First-principles data

Compound	Symmetry	Method	Result
monoclinic MnNbO4	Pm, monoclinic	r2SCAN+U	elastic constant (C11) 158 GPa; elastic constant (C12) 81.5 GPa; elastic constant (C13) 46.5 GPa; elastic constant (C22) 328 GPa; elastic constant (C23) 81.2 GPa; elastic constant (C33) 201 GPa
K2SnAs2Se6	P-3	r2SCAN+rVV10	elastic constant (C11) 67.6 GPa; elastic constant (C12) 34.3 GPa; elastic constant (C13) 10.5 GPa; elastic constant (C33) 38.0 GPa; elastic constant (C44) 11.2 GPa; elastic constant (C14) 1.1 GPa